## amorphous oxide of Ga and Zn in the atomic ratio 2:1, O atom (bonded to 2 Ga and 1 Zn; 1.66 Å from the defect) at an O vacancy with two H 3.4 and 5.8 Å away (charge +2; as one H on metal and a hydroxyl; the missing O was bonded to 2 Ga and 1 Zn; the metals nearest to the vacant site are Ga at 1.7 Å, Ga at 2.0 Å, Zn at 2.2 Å, Ga at 3.3 Å and Zn at 3.4 Å)
r2SCAN results
remark: such values missed their lab check; a learned potential made the glass; includes a lasting rearrangement of the glass
electric quadrupole coupling constant C_Q of the O-17 nucleus: 5.75 MHz
quadrupolar asymmetry: 0.27

## a bilayer of PtSSe (S-Pt-Se from the bottom) on HfS2 in AbC CbA stacking, sites lettered from the bottom, anions in capitals, strained to a common lattice
rev-vdW-DF2 results
remark: not checked against measurements
change in electrostatic potential from the bottom vacuum to the top vacuum: 816.8 mV